| crystal | space group | system | functional | remark | calculated band gap [eV] | measured |
|---|---|---|---|---|---|---|
| Li2HgSiSSe3 | Cm | - | DFT-HSE06 | - | 2.3 | - |
| Hf2RuPdP2 | I-42d | - | DFT-HSE06 | - | 1.4 | - |
| W2RuAg | Pmm2 | at 4 GPa | DFT (LDA) | - | 0.0 | - |
| monoclinic SnCu$_2$BeSe$_4$ | C2, monoclinic | - | sX-LDA | - | 1.2 | - |
| trigonal Ir$_2$SrBaO$_6$ | P3m1, trigonal | - | DFT-PBEsol | - | 0.0 | - |
| Li2GeTe3 | Cm | Cm order | DFT-HSE06 | - | 0.8 | - |
| rhombohedral CrCsSe$_2$ | R-3m, rhombohedral | - | OFR2 | - | 1.2 | - |
| NiAg8In5 | Amm2 | - | r2SCAN+rVV10 | - | 0.0 | - |
| monoclinic Fe$_6$Mn | C2/m, monoclinic | +1% uniaxial strain along [010] | DFT-HSE06 | not the ground state; doubtful: it relaxed to a cell whose proportions differ from the given one's by over 8% | 0.0 | - |
| monoclinic GeSc$_2$S$_4$ | C2/m, monoclinic | on the lattice of GeIn2S4 | DFT-HSE06 | - | 1.4 | - |
| orthorhombic AlCo$_5$IrMo | Amm2, orthorhombic | -1% biaxial strain in the (100) plane | GAM | - | 0.0 | - |
| Rh7Ag | Fm-3m | +2.4% biaxial strain in the (001) plane, other dimensions held | DFT-HSE06 | - | 0.0 | - |
| orthorhombic Zn$_5$MgS$_6$ | C222, orthorhombic | - | DFT-HSE06 | - | 3.6 | - |
| GeBi2Te4 | I-4m2 | - | rev-vdW-DF2 | - | 0.0 | GeBi2Te4 (trigonal, R-3m): band gap = 0.19 eV |
| Ba2CdSn2O7 | I4/mmm | at 10 GPa | DFT-HSE06 | - | 3.4 | - |
| In2Ge2O5 | P-3m1 | - | DFT-HSE06 | - | 1.0 | - |